DFT results

Crystal	System	Functional	Remark	min. E$_{seg}$, E(most stable segregation site) − E(most stable site in bulk Ru) [eV]
Al guest atoms at the symmetric (20$\bar{2}$1)[1$\bar{2}$10] tilt boundary of hcp Ru	solute coverage 1.39 atoms/nm²	DFT-PBEsol	the same calculation in r2SCAN missed its lab check	-0.63